Computed values

With PBEsol on HSE06 geometries, we obtain for a tellurium substitutional on oxygen in zinc(II) oxide (charge +1, spin 1/2, about C1 symmetry, nucleus: Zn with 3 O at 1.93 to 1.94 Å and 1 Te at 2.53 Å, 2.53 Å from the atom with the most spin) a quadrupole coupling eQVzz/h of ⁶⁷Zn of 32.6 MHz and a net spin on the atom (in its Voronoi cell) of 0.038 electrons. Calculations on Zn on Al's site next to Zn on Al's site in alpha-Al2O3 (space group R-3c) (charge -1, spin 1/2, about C1 symmetry, nucleus: Zn with 6 O at 1.92 to 2.16 Å, part of the defect, 2.08 Å from the atom with the most spin) with PBEsol on HSE06 geometries (remark: HSE06, which gave the structure, may spread the hole too far) yield a quadrupole coupling eQVzz/h of ⁶⁷Zn of 18.5 MHz and a net spin on the atom (in its Voronoi cell) of 0.092 electrons. With r²SCAN on HSE06 geometries, we obtain for Al on Ga's site next to Zn on Ga's site in beta-Ga2O3 (space group C2/m) (charge +1, spin 1, on the Ga site with 4 O at a mean 1.84 Å and the Ga site with 6 O at a mean 2.00 Å, about C1 symmetry, nucleus: Zn with 4 O at 1.85 to 2.02 Å, part of the defect, 2.02 Å from the atom with the most spin) a quadrupole coupling eQVzz/h of ⁶⁷Zn of -27.5 MHz and a net spin on the atom (in its Voronoi cell) of 0.018 electrons. Calculations on a defect pair of a zinc substitutional on tin and a hydrogen interstitial in cassiterite (stannic oxide) (charge 0, spin 1/2, about C1 symmetry, nucleus: Zn with 4 O at 1.95 to 2.18 Å, part of the defect, 2.35 Å from the atom with the most spin) with r²SCAN on HSE06 geometries yield a quadrupole coupling eQVzz/h of ⁶⁷Zn of 23.1 MHz and a net spin on the atom (in its Voronoi cell) of -0.003 electrons. Calculations on Al on In's site next to Zn on In's site in bixbyite In2O3 (space group Ia-3) (charge 0, spin 1/2, on the In site with 6 O at a mean 2.18 Å and the In site with 6 O at a mean 2.19 Å, about C1 symmetry, nucleus: Zn with 4 O at 2.01 to 2.14 Å, part of the defect, 2.65 Å from the atom with the most spin) with r²SCAN on HSE06 geometries (remark: a lower, rearranged state exists) yield a quadrupole coupling eQVzz/h of ⁶⁷Zn of -20.0 MHz and a net spin on the atom (in its Voronoi cell) of 0.006 electrons. Calculations on a rhodium substitutional on gallium in IGZO (space group P2/m) (Ga and Zn ordered in rows, charge -1, spin 1/2, about Cs symmetry, nucleus: Zn with 4 O at 1.95 to 1.99 Å, 3.14 Å from the atom with the most spin, mean of 2 alike) with PBEsol on HSE06 geometries (remark: the sign means little, as η is near 1) yield a quadrupole coupling eQVzz/h of ⁶⁷Zn of 7.39 MHz.